Calculated properties

- Cu(Mn) Σ11 (332)/[1-10] symmetric tilt grain boundary, fcc Cu host with Mn at the boundary, 1 solute atom per 1.20 nm²: RPBE (remark: the same calculation in r2SCAN missed its lab check) E_seg at the most favorable segregation site, relative to a substitutional site in bulk Cu (negative if bound) -0.15 eV